BaOsN3 (Pmc21)
functional: PBEsol
near-Fermi-level density of states (DOS, window half-width ≈ 0.2 eV): 0.240 states/eV per atom